First-principles data

Q: What does r2SCAN on r2SCAN+rVV10 geometries give for the reaction Si-C + H2O → Si-OH + H-C of one molecule with one Si-C bond in a-SiCN:H (39 at.% H, Si₃₆N₂₂C₂₈H₅₄) (representative scissile bond of 1.9 Å, attacked Si center bearing 1 N and 3 C, departing C bearing 1 H and 3 Si, angled 104°, 110° and 121° from that bond) (remark: not checked against measurements; the glass is a bond-switching model)?
A: The pre-reactive complex energy relative to the separated reactants (free molecule and empty glass) is 0.21 eV.

Task: estimate the PBE0-D3(BJ) on r2SCAN+rVV10 geometries result for the reaction Si-CH3 + CH3OH → Si-OCH3 + CH4 of one molecule with one Si-CH3 bond in OSG (SiCOH) with two methyl groups per three Si atoms (modeled as Si₂₇C₁₈O₄₅H₅₄) (representative scissile bond of 1.85 Å, attacked Si center bearing 3 O and 1 C, departing C bearing 3 H and 1 Si, angled 111°, 111° and 111° from that bond) (remark: not checked against measurements; the glass is a bond-switching model).
Answer: pre-reactive complex energy relative to the separated reactants (free molecule and empty glass) -0.40 eV